First-principles data

Formula & Symmetry & Method & Hyperbolic bandwidth [eV] & Average imaginary part of the interband relative permittivity (800–2500 nm) \\
\hline
Mg8NiIr2 & C2/m & r²SCAN & 0.00 & 37 \\